## unpassivated GaAs(110) surface, reaction TiCl4 → TiCl3* + Cl* (dissociative adsorption), lateral cell area of 1.35 nm²
r2SCAN+rVV10 results
Ti-As bond length of the newly formed bond in the product: 2.46 angstrom
Cl-Ga bond length of the newly formed bond in the product: 2.19 angstrom

## clean (100) face of silicon with p(2×2)-ordered buckled dimers, band of the antisymmetric N-C stretch of CH3 bonded to N (mixed with the bend of CH bonded to two C and Hf; rock of CH3 bonded to N; the 3rd highest in wavenumber of 3 such; one mode per cell) at the reacting site after the step HfCp(NMe2)3 → Hf(C5H5)(NMe2)2* + NMe2*, A_cell = 1.2 nm²
DFT-PBEsol results
remark: not checked against measurements; the product may have lower forms
out-of-plane IR intensity per cell: 0.0 km/mol

## regular Si-N bond near the interface of Si₄O₅N₂ on Si(001), 0.9 Å into the Si from interface 1, total charge 0, reaction: Si-N + H2O → Si-OH + H-N
hybrid DFT (HSE06) results
remark: one path at one site in one model; the bonds that change differ from those named; not checked against measurements
initial-state energy relative to the isolated neutral site and gas-phase H₂O: -0.22 eV
energy of the transition state with respect to the neutral site plus free H₂O: 3.64 eV
EFS relative to neutral site + H₂O(g): 1.28 eV

## breaking of the Hf-O bond in a cluster model of HfO₂, Hf(OH)₃-OHf(OH)₃, on reaction with H₃PO₄ in the aqueous phase, 2 addl. explicit H2O, 1 M etchant, alt. path (not lowest found), ligand association at the metal first
PBE0-D3(BJ)/SMD//B3LYP-D4 results
remark: this method missed its lab check; the metal has fewer neighbors than in many solids, so may react far more easily than its film; the metal may hold too few waters; ωB97M-V's barriers on metals are below measured ones; forms with a further bridge, which can be much lower, were left out
effective activation Gibbs energy at 25 °C (maximum rise above the lowest preceding minimum, reactants included): 44.2 kJ/mol

## α-cristobalite SiO2(101) with 4.9 single silanols per nm², band of the bend of CH bonded to two C and Ru (the lower in wavenumber of 2 such; one mode per cell) at the reacting site after the step O-H* + Ru(EtCp)(dmpd) → O-Ru(dmpd)* + EtCpH (dmpd = 2,4-dimethylpentadienyl), 1.6 nm² cell
r2SCAN+rVV10 results
remark: not checked against measurements; the product may have lower forms
out-of-plane IR intensity per cell: 0.3 km/mol

## CH₂CC(ads) → CHCC(ads) + H(ads) on Al-terminated NiAl(100)
harmonic transition-state theory on RPBE//rev-vdW-DF2 results
log10(kf/s⁻¹) at 200 °C: 0.6
log10(kf/s⁻¹) at 300 °C: 2.9
log10(kf/s⁻¹) at 400 °C: 4.5
log10 of the backward rate constant in site⁻¹ s⁻¹ at 300 °C and unit coverages: 0.6

## NH₂/NH-terminated β-Si₃N₄(0001) (6.0 NH₂ nm⁻², 6.0 NH nm⁻²), band of the Si-N stretch of NH2 bonded to Ru and Si (one mode per cell) at the reacting site after the step Ru(chd)(CO)3 → Ru(chd)(CO)2* + CO (chd = 1,3-cyclohexadiene), A_cell = 1.5 nm²
DFT-PBEsol results
remark: not checked against measurements; the product may have lower forms
out-of-plane IR intensity per cell: 37 km/mol

## clean CaO(100) slab, ligand transfer O* + Hhfac → O-H* + hfac*, which hands hfac to a top Ca atom (originally bonded to 5 O), A = 1.37 nm² per surface cell
HSE06-D3(BJ)//r2SCAN+rVV10 results
remark: not checked against measurements
reaction energy referenced to the separated reactants: -3.07 eV

## interstitial C near the interface of nitrided SiO2 on the polar faces of 4H-SiC, 0.6 Å into the amorphous SiO2 from interface 2, the C face, (000-1), of 4H-SiC against nitrided SiO2, bonded to 2 C at charge +2, bonded to 1 C + 3 Si at charge -2
TASK results
remark: one site in one model; includes a wider rearrangement of the stack; its rebonding leaves an atom further out short of a bond; the defect moves or rebonds away from this site; not converged with the cell's size; the same calculation in HSE06 missed its lab check
(+1/0) charge transition level above the VBM of 4H-SiC: 0.98 eV

## ferroelectric orthorhombic HfO₂, Sc_Hf–V_O, charge +2, spin 1/2, on the O site with 3 Hf at a mean 2.10 Å, about C1 symmetry, nucleus: O with 2 Hf at 2.06 to 2.18 Å and 1 Sc at 2.09 Å, 2.73 Å from the atom with the most spin
hybrid DFT (HSE06) results
remark: the electron may be partly the host's own
¹⁷O isotropic hyperfine coupling constant: -3.97 MHz
A_dip(¹⁷O) (A∥ = A_iso + 2A_dip): -4.15 MHz
N↑ − N↓ in the atom's Voronoi cell: 0.021 electrons
net s-electron spin within the atom's projector augmented-wave sphere: 0.001 electrons
p-orbital spin population in the atom's PAW sphere: 0.020 electrons

## Al-terminated D023-ZrAl₃(110) slab with adsorbed atomic Zr, lateral cell area: 1.47 nm²
rev-vdW-DF2 results
remark: lies above a mixture of thinner and denser layers in rev-vdW-DF2
φ (coverage 6.8 nm⁻²): 3.72 eV
mean net charge per adsorbate from Bader analysis, coverage 6.8 per nm²: 0.40 e
φ (coverage 8.2 nm⁻²): 3.91 eV
mean net charge per adsorbate from Bader analysis, coverage 8.2 per nm²: 0.37 e

## aqueous-phase Si–C scission by H₃PO₄ in the Si(OH)₂F-CH₂SiH₃ cluster model of SiC or SiCO, 3 additional explicit H₂O, etchant at 1 mol L⁻¹, associative reaction path
ωB97M-V/SMD//B3LYP-D4 results
remark: this method missed its lab check
ΔE‡_elec(gas) contribution to ΔG‡ (25 °C): -2.6 kJ/mol
continuum solvation contribution to the Gibbs energy of activation at 25 °C: 101.7 kJ/mol
ΔZPE‡ at 25 °C: 2.7 kJ/mol
thermal enthalpy contribution to the Gibbs free energy of activation at 25 °C: -6.4 kJ/mol
contribution of the entropy of activation to ΔG‡ at 25 °C (−TΔS‡): 69.7 kJ/mol